Computed values

compound; method; remark; surface reaction energy ΔE, each adsorbate in its own cell [eV]
dissociation of adsorbed CH3CHCH into adsorbed CH2CHCH and H on the Co/Si-terminated CoSi2(110) surface; optB88-vdW//rev-vdW-DF2; not checked against measurements; 0.11